Calculated properties

According to rev-vdW-DF2, SiClI* → SiCl* + I* on Co/Si-terminated CoSi2(110) (remark: this method missed its lab check) has a barrier height from the adsorbed reactant to the transition state of 0.20 eV.
According to RPBE on rescaled r2SCAN geometries, a free-standing 1.91 nm thick (110) film of ZrSi2 [Cmcm] (32 atomic layers, both faces Si-terminated and cut 0.37 Å above the next Si layer, 300 K, current along [001]) (remark: not checked against measurements) has a Sharvin conductance per width GSh/W at a Fermi-level offset of -0.2 eV of 5.36 G₀/nm, a Sharvin conductance per width GSh/W at a Fermi-level offset of -0.1 eV of 5.86 G₀/nm, a Sharvin conductance per width GSh/W at a Fermi-level offset of +0.1 eV of 5.44 G₀/nm and a Sharvin conductance per width GSh/W at a Fermi-level offset of +0.2 eV of 5.70 G₀/nm.
At the r2SCAN on r2SCAN+rVV10 geometries level, a vacuum-separated HfO2 (001) slab containing 6 cation planes and constructed from the non-centrosymmetric orthorhombic structure (space group Pca2_1) (polar axis c, 1×2 cell, with 2 × (OH⁻ added on the positive face and H⁺ added on the negative face), doped with 2 N for O and 1 O vacancy per 52 Å² cell, dopants in the outermost cation layer at the polarization's positive face) (remark: the same calculation in r2SCAN+rVV10 missed its lab check; includes a lasting rearrangement of the host; the doped film is only metastable with the dopants in the middle; includes a rearrangement of a face with the dopants in the middle) shows a segregation energy relative to dopants at the film center (negative when segregation is favored) of -0.794 eV per N.
At the TASK on r2SCAN geometries level, Mg-doped InAlP2 (P-4m2, 6.25% of In sites substituted, 6.8×10²⁰ cm⁻³) (ordered alloy, periodic array of neutral dopants, at the undoped r2SCAN lattice, no spin-orbit coupling) (remark: not checked against measurements) shows a VBM shift upon doping, with host-core alignment of 0.040 eV, a band-unfolding weight of the VBM state of 98 %, a Mg-projected weight of the valence-band edge of 0.3 %, a conduction-band shift ΔEc relative to the undoped crystal, aligned at the host cores of 0.060 eV, a retained spectral weight at the conduction band minimum (CBM) of 99 % and a percentage contribution of magnesium to the conduction band minimum (CBM) of 0.3 %.
At the PBE0-D3(BJ)//ωB97X-D3(BJ) level, the RhCl3···SiHCl3 precursor complex on the gas-phase oxidative-addition pathway to RhH(SiCl3)Cl3 (singlet) (remark: not checked against measurements; a ground state's spin is unsure) shows a H − H(separated reactants) at 298 K of -55.8 kJ/mol.
At the HISS level, a Ga vacancy near the interface of pseudomorphic Al0.25Ga0.75N on GaN(0001) (1.0 Å into the Al0.25Ga0.75N from interface 2, the N face, (000-1), of GaN against Al0.25Ga0.75N, at a site bonded to 4 N, Fermi level at the VBM of GaN, against α-Ga) (remark: one site in one model; the defect moves or rebonds away from this site; a hybrid's energy for a metal is a doubtful reference; not checked against measurements) shows a formation energy (q = +4) of 4.67 eV and a formation energy (q = +2) of 6.45 eV.
At the RPBE on r2SCAN+rVV10 geometries level, an MFM capacitor at V = 0 (film: Pca21 ZrO2 (111), both electrodes: Ru (0001)) (6 cation planes thick, hcp Ru strained to fit the film, abrupt single-domain model, polarization counted from cubic fluorite, with 1/2 O removed and 1/2 N added for each outermost cation at its top interface, polarized away from the top interface) (remark: not checked against measurements; includes any change in the interface's reconstruction) shows an energy change from the stoichiometric interface (relative to O2 and N2 at 0 K, uncorrected) of 2.28 eV per O replaced.
At the r²SCAN level, an O atom (bonded to 2 In and 1 Ga; 2.50 Å from the defect) at interstitial H (charge +1; as a hydroxyl; nearest metals Zn at 2.4 Å, In at 2.6 Å, In at 2.7 Å, Zn at 2.9 Å and Zn at 3.0 Å) in amorphous In-Ga-Zn oxide (In:Ga:Zn = 1:1:2) (remark: such values missed their lab check; a learned potential made the glass) shows a C_Q (e²qQ/h) of ¹⁷O of 4.51 MHz and a quadrupolar asymmetry parameter ηQ of 0.67.
At the RPBE//rev-vdW-DF2 level, *HfF → *Hf + *F on the mixed Hf/N-terminated HfN(100) surface (remark: this method puts whole depositions too far uphill) shows a ΔE_rxn (species adsorbed separately) of 0.71 eV.
According to DD-RSH-CAM, Ba on In's site in InAlP2 [P-4m2] (remark: a charge may not be stable; this method missed its lab check on levels) has an emission bandwidth at room temperature for electron capture by a center of charge 0 of 0.30 eV.
At the transition-state theory with Eckart tunneling on PW6B95-D3(BJ)//ωB97X-D3(BJ) level, the gas-phase reaction Ru(C2H5)Cp(CO)2 + SiH3OH → Ru(OSiH3)Cp(CO)2 + C2H6 (second reactant: a molecular model of a lone silanol, in its smallest model; surface modeled: silica) (remark: not checked against measurements) shows a log10(k∞/cm³ molecule⁻¹ s⁻¹) at 100 °C of -36.3, a log10(k∞/cm³ molecule⁻¹ s⁻¹) at 200 °C of -31.8, a log10(k∞/cm³ molecule⁻¹ s⁻¹) at 300 °C of -28.9 and a log10(k∞/cm³ molecule⁻¹ s⁻¹) at 400 °C of -26.8.
At the r²SCAN level, InGaZnO4:Y (R3m, 11.1% substitution on the Ga site, [Y] = 1.4×10²¹ cm⁻³) (crystal with Ga and Zn in separate layers, periodic array of neutral dopants, at the undoped r2SCAN lattice, no spin-orbit coupling) (remark: not checked against measurements) shows a calculated undoped host band gap of 1.749 eV and a calculated occupied–unoccupied gap of the doped cell on the sampled k-grid of 1.862 eV.
According to G0W0@ωB97X-D3(BJ)//ωB97X-D3(BJ), gaseous P(OH)(OiPr)2 (name: hydroxydiisopropoxyphosphine) has a binding energy of occupied level 19 counted down from the HOMO, degenerate levels counted once of 19.6 eV.
According to RPBE//rev-vdW-DF2, CH3CCH(ads) on Rh(100) (remark: the same calculation in rev-vdW-DF2 missed its lab check) has a binding energy to the surface (negative if bound) of -2.31 eV and a formation energy with CH4(g) and H2(g) as reference states of 2.66 eV.
According to RPBE on r2SCAN geometries, Mg diffusion by exchange with a vacancy in cubic ZrN [Fm-3m] (on Zr's site, paired with a vacancy of Zr) (remark: not checked against measurements; activation energies built on it missed their lab check) has a migration barrier in all three dimensions of 3.85 eV and a peak energy of the highest impurity–vacancy exchange step, measured from the most strongly bound impurity–vacancy pair of 2.11 eV.
At the r2SCAN on r2SCAN+rVV10 geometries level, the reaction Ge-Se + HCl → Ge-Cl + H-Se of one molecule with one Ge-Se bond in amorphous GeSe2 (at the bond with the lowest transition state found) (remark: barely checked against measurements; a learned potential made the glass; probably about 0.2 eV too low, to judge by coupled cluster on molecules) shows an energy barrier relative to the most stable pre-reaction complex at the bond of 0.70 eV.